First-principles data

| compound | space group | case | method | remark | result |
|---|---|---|---|---|---|
| H1 Na2 Sb1 Sr1 | I4/mcm, tetragonal | - | r²SCAN+rVV10 | - | enthalpy of formation -0.72 eV per atom |
| lead(II) tellurite (PbTeO3) | P41, tetragonal | - | r²SCAN+rVV10 | - | pressure coefficient of the mean refractive index 27.26 10⁻³ per GPa; maximum stress-optic coefficient 10.31 per TPa; largest longitudinal-mode acousto-optic figure of merit 40.8 10⁻¹⁵ s³/kg; max. Brillouin FOM (n⁷p²/ρv) 785.8 10⁻⁹ m² s/kg |
| Ga1 K2 Pb6 | P-3m1, trigonal | - | PBEsol with the coupling to phonons | - | Sommerfeld constant γ 19.90 mJ/(mol K²) |
| Rb2HgTe2 | Ibam | - | evGW0 | - | computed band gap 2.78 eV |
| B2 Ca2 N2 Pd1 | Immm, orthorhombic | - | r2SCAN meta-GGA | - | enthalpy of formation -0.89 eV per atom |
| Cs1 Pd1 Pt1 Se3 | C2/m, monoclinic | - | r²SCAN+rVV10 | - | lowest optical phonon frequency at Γ 41 cm^-1; ω_max(Γ) with LO–TO splitting 244 cm^-1 |
| H1 K2 Nb1 O4 | Pc, monoclinic | - | HSE06 hybrid DFT | - | computed band gap 3.89 eV |
| SrPdH3 | Pm-3m | no spin | r2SCAN meta-GGA | - | enthalpy of formation -0.58 eV per atom |
| K3 S2 Se2 Ta1 | Fmm2, orthorhombic | - | r²SCAN+rVV10 | without LO-TO splitting | highest phonon wavenumber at q = 0 (without LO–TO splitting) 431 cm^-1 |
| Co1 Li2 O4 Rh1 | R-3m, rhombohedral | - | DFT (PBEsol) | - | enthalpy of formation -1.38 eV per atom |
| S4 Sn1 Zr1 | P-3m1, trigonal | - | r²SCAN+rVV10 | - | lowest optical phonon frequency at Γ 28 cm^-1; ω_max(Γ) with LO–TO splitting 360 cm^-1 |
| scandium oxide bromide (ScOBr) | Pmmn, orthorhombic | - | the Bethe-Salpeter equation (on r²SCAN's bands) | - | Bethe-Salpeter binding energy E_b of the first singlet exciton 0.751 eV; energy of the first bright exciton relative to the lowest singlet exciton 3 meV; first bright exciton's total oscillator strength 2.41 per nm³; lowest bright exciton oscillator strength for optimally polarised light 7.2 per nm³; singlet–triplet energy gap ΔE_ST 95.1 meV |